Calculated properties

Compound	Space group	Case	Functional	Result
Y6Ag4AlGa	C2/m	+1.6% biaxial strain in the (010) plane	r2SCAN+rVV10	density of states N(E) averaged over approximately E_F ± 0.4 eV 0.733 states/eV per atom
tetragonal Pd9MoTa2	P4/mmm, #123	biaxially strained by +3.6% in the (001) plane, cell otherwise fixed	MVS	density of states N(E) averaged over approximately E_F ± 0.4 eV 0.680 states/eV per atom; spin polarisation of the electronic states near the Fermi level 37.59 %; maximum local spin moment 2.907 Bohr magnetons
monoclinic Mo3VS7Se	Cm, #8	under uniaxial strain of -1% in the [001] direction	GFN1-xTB (tight binding)	density of states N(E) averaged over approximately E_F ± 0.4 eV 0.554 states/eV per atom
Li2GaMnSe4	P2/m	spins ferromagnetic	LDA	density of states N(E) averaged over approximately E_F ± 0.4 eV 0.328 states/eV per atom; spin polarisation of the electronic states near the Fermi level 13.83 %; maximum local spin moment 3.544 Bohr magnetons
monoclinic MoW2ZrSe3S5	Pm, #6	-	rev-vdW-DF2	density of states N(E) averaged over approximately E_F ± 0.4 eV 0.314 states/eV per atom
Mo4ZrS10	P-3m1	-	HSE06	density of states N(E) averaged over approximately E_F ± 0.4 eV 0.292 states/eV per atom
tetragonal Ag8V	I4/mmm, #139	ferromagnetic configuration	r²SCAN	density of states N(E) averaged over approximately E_F ± 0.4 eV 0.483 states/eV per atom; spin polarisation of the electronic states near the Fermi level 38.83 %; maximum local spin moment 2.737 Bohr magnetons
hexagonal Hf3C2Sb	P6_3/mmc, #194	biaxially strained by +1.5% in the (0001) plane	LDA	density of states N(E) averaged over approximately E_F ± 0.4 eV 0.352 states/eV per atom; total energy per atom referenced to zero strain 7.119 meV per atom; mean in-plane stress σ_∥ (positive = tensile) 5.039 GPa